First-principles data

DFT (PBEsol) predicts that randomly distributed substitutional F on Co sites in cobalt disilicide [Fm3̄m, cubic] (2.9 defects per 100 lattice sites, i.e. 9% of the Co sublattice) (remark: many defects may have changed form on relaxing; not fully relaxed) has a typical nearest-neighbor distance d(F–F) of 5.25 Å, a typical separation of F from its nearest Co neighbour of 2.87 Å, a typical separation of F from its nearest Si neighbour of 1.83 Å, a typical nearest-neighbor distance d(Co–Co) of 3.72 Å, a typical separation of Co from its nearest Si neighbour of 2.23 Å and a typical nearest-neighbor distance d(Si–Si) of 2.58 Å.